## diamond cubic silicon, Li(Si) center
HSE06 hybrid DFT results
shortest Li–Si separation, defect charge +1: 2.48 Å
lithium displacement from the lattice site in the +1 charge state: 0.27 Å
shortest Li–Si separation, defect charge 0: 2.42 Å
lithium displacement from the lattice site in the 0 charge state: 0.33 Å
shortest Li–Si separation, defect charge -1: 2.41 Å
lithium displacement from the lattice site in the -1 charge state: 0.33 Å